## surface reaction SiCl2CH3_ads → CH3_ads + SiCl2_ads over Ni(111)
rev-vdW-DF2 results
C-Si distance in the transition state (breaking bond): 2.32 Å
magnitude of the transition state's imaginary frequency (rigid slab): 175 cm-1
net Bader charge on the adsorbate in the transition state: 0.07 e
zero-point correction to the forward barrier: -0.05 eV